DFT results

DFT-r2SCAN predicts that CuMg₂WO₆ (P2₁/c, #14) has a conduction-band density-of-states effective mass of 8.5 m₀, a NC (300 K) of 6.3e+20 per cm³, an E(next same-spin CB) − E(lowest CB) of 0.00 eV, a hole effective mass of 9.0 m₀, a m*_DOS,h of 16 m₀ and an effective valence band density of states (300 K) of 1.6e+21 per cm³.
r2SCAN+rVV10 predicts that Cs₂B₁₂Cl₁₂ (Fm3̄, #202) has a conduction-band density-of-states effective mass of 0.76 m₀, a NC (300 K) of 1.7e+19 per cm³, a CB1–CB2 separation of 1.96 eV, a hole effective mass of 7.0 m₀, a m*_DOS,h of 15 m₀ and an effective valence band density of states (300 K) of 1.5e+21 per cm³.
DFT-r2SCAN gives NaIrAsO₆ (P3̄1c, #163) a conduction-band density-of-states effective mass of 3.1 m₀, a NC (300 K) of 1.4e+20 per cm³, an E(next same-spin CB) − E(lowest CB) of 0.00 eV, a hole effective mass of 5.4 m₀, a m*_DOS,h of 8.5 m₀ and an effective valence band density of states (300 K) of 6.2e+20 per cm³.
r2SCAN+U gives Na₅Cr(PO₄)₂F₂ (P3̄, #147) a conduction-band density-of-states effective mass of 20 m₀, a NC (300 K) of 2.2e+21 per cm³, an E(next same-spin CB) − E(lowest CB) of 0.00 eV, an E_CBM(opposite spin) − E_CBM of 0.74 eV, a hole effective mass of 31 m₀ and a m*_DOS,h of 12 m₀.
r2SCAN+rVV10 predicts that Cs7Fe4Te8 (Cc) has a conduction-band density-of-states effective mass of 12 m₀, a NC (300 K) of 1e+21 per cm³, an E(next same-spin CB) − E(lowest CB) of 0.00 eV, a hole effective mass of 11 m₀, a m*_DOS,h of 6.9 m₀ and an effective valence band density of states (300 K) of 4.6e+20 per cm³.
r2SCAN+U+rVV10 gives CrF₅ (Pnma, #62) a conduction-band density-of-states effective mass of 18 m₀, a NC (300 K) of 2e+21 per cm³, an E(next same-spin CB) − E(lowest CB) of 0.00 eV, a hole effective mass of 12 m₀, a m*_DOS,h of 22 m₀ and an effective valence band density of states (300 K) of 2.6e+21 per cm³.
r2SCAN+U gives Mn₂(CO₃)₃ (P1, #1) a conduction-band density-of-states effective mass of 3.3 m₀, a NC (300 K) of 1.5e+20 per cm³, an E(next same-spin CB) − E(lowest CB) of 0.25 eV, a hole effective mass of 33 m₀, a m*_DOS,h of 12 m₀ and an effective valence band density of states (300 K) of 1e+21 per cm³.
DFT-r2SCAN gives Cu₂InGaSe₄ (I4̄, #82) a conduction-band density-of-states effective mass of 0.056 m₀, a NC (300 K) of 3.4e+17 per cm³, a CB1–CB2 separation of 1.78 eV, a hole effective mass of 0.79 m₀, a m*_DOS,h of 1.6 m₀ and an effective valence band density of states (300 K) of 4.9e+19 per cm³.